[DFT-r2SCAN] In3GaAl2P3Sb2As [R3]: energy of mixing from In4Al2P3Sb2As and Ga4Al2P3Sb2As in the R3 structure = 42.55 meV/atom
[AM05] In2Ga2Al2P3Sb2As [P1] (remark: doubtful: it includes the strain energy of another functional's geometry): energy of mixing from In4Al2P3Sb2As and Ga4Al2P3Sb2As in the R3 structure = 26.46 meV/atom